Simulation summary

h-boron nitride, B-on-N antisite next to a substitutional C impurity at the N site (B_N–C_N), at the measured lattice, charge 0, spin 1/2, about C1 symmetry, nucleus: B with 2 N at 1.44 to 1.48 Å and 1 B at 1.76 Å, 1.76 Å from the atom with the most spin / DD-PBE0 on HSE06 geometries / a_iso(¹¹B) 37.1 MHz / axial part b of the boron-11 hyperfine tensor (where A∥ = a + 2b) 9.33 MHz / boron-11 quadrupole coupling constant (QCC) 3.36 MHz / net spin within the atom's Voronoi cell 0.115 electrons